DFT results

r2SCAN meta-GGA gives the (100) facet of Sc₂In₃GaN₆ [C2/m, monoclinic] (t_film = 14.4 Å) a mean distance to the nearest neighbour of 2.144 Å, a distance between the film's outermost nuclei of 12.91 Å and a shortest distance between two atoms of 1.956 Å. GGA-PBEsol gives the (110) facet of CoPd₄Al₅ [P4/mmm, tetragonal] (t_film = 8.5 Å) a mean distance to the nearest neighbour of 2.522 Å, a distance between the film's outermost nuclei of 6.427 Å and a shortest distance between two atoms of 2.352 Å.